ScVMnCo (P4mm), (110) surface plane, film thickness 4.1 Å by AM05 (remark: doubtful) => work function φ 3.0 eV
BaSr2Co3O6 (C2) by rigid-ion Morse (force field) => atomic volume 16 A^3/atom
Hg2ZnSTe2 (Imm2), (010) surface, 4.4 Å film by PBE+D3 (remark: doubtful: it includes the strain energy of another functional's geometry) => surface energy σ 0.3 J/m^2
niobium phosphide (P-6m2), (11-20) surface plane, film thickness 8.2 Å by r2SCAN meta-GGA => work function φ 4.0 eV
zirconium nitride, film, in (10-10) orientation,, thickness of about 11 Å, with substitution of the outermost N by As by DFT (PBE) => DOS within ~0.2 eV of E_F 0.490 states/eV per atom
HfVO4 (Cmmm) by PET-OMat-S (machine-learned potential) => atomic volume 12 A^3/atom
In4Ga6ScAlN12 (Cm) by HSE06 hybrid DFT (remark: doubtful: it includes the strain energy of another functional's geometry) => mixing enthalpy with respect to Pm In2Ga3AlN6 and Pm In2Ga3ScN6 0.946 meV per atom
CsLuS2 (R-3m), (11-20) surface plane, film thickness 8.1 Å by r2SCAN meta-GGA => calculated direct gap E_g,dir 2.873 eV
Li4SrSe2I2 (P4/mmm), sulfur replacing iodine (S_I) (4-fold site), 1 of 8 replaced by RPBE+D3 => total magnetic moment per cell 0.924 μ_B, maximum local spin moment 0.257 μ_B
NaLiTaNbO6 (R3) by DFT (PBEsol) => atomic volume 11 A^3/atom
ordered Hf0.5Zr0.5O2 (P2_1/c), (001) surface plane, film thickness 10.8 Å by SCAN => calculated E_g 4.0 eV
LaBa2TaO6 (C2/m), (010) surface plane, film thickness 12.1 Å by PW91 => E_vac − E_CBM 1.9 eV
h-gallium telluride, isolated sheet, layer count 1 by PBEsol+D3 => valence band maximum below the vacuum level 5.4 eV; vs lab value: GaTe (C2/m): ionisation energy = 4.95 eV
orthorhombic platinum silicide, (010) surface plane, film thickness 10.8 Å by DFT (PBEsol) => mean nearest-neighbour distance 2.382 Å, extent of the slab's atomic coordinates along the surface normal 8.987 Å, shortest interatomic distance d_min 2.331 Å
SiGeN2O (P2_1) by DFT-LDA => calculated E_g 3.6 eV
ZrTi3O8 (Pm), Ta substituting for Ti (site 3 of 3), 1 in 6 by SevenNet-l3i5 (machine-learned potential) (remark: doubtful) => substitution energy E_sub 0.6 eV